Simulation summary

PET-OMat-S (machine-learned potential) predicts that Ti₆Nb₂CN (Fm-3m, cubic) has a shear modulus (Hill average) of 57.26 GPa, a Young's modulus (Hill average) of 153.2 GPa, a highest zone-centre vibration of the computed cell of 583.9 cm⁻¹, an energy of mixing from Ti3NbN and Ti3NbC in the Pm-3m structure of -6.52 meV/atom, a Poisson's ratio (Hill average) of 0.338 and a longitudinal speed of sound in a polycrystal of 6.490 km/s.
PET-OMAD-S (machine-learned potential) gives B19 VPt (Pmma, orthorhombic) a shear modulus (Hill average) of 120.0 GPa, a Young's modulus (Hill average) of 310.0 GPa, a Poisson's ratio (Hill average) of 0.291, a longitudinal speed of sound in a polycrystal of 5.241 km/s, a transverse speed of sound in a polycrystal of 2.844 km/s and an elastic Debye temperature of 394.2 K.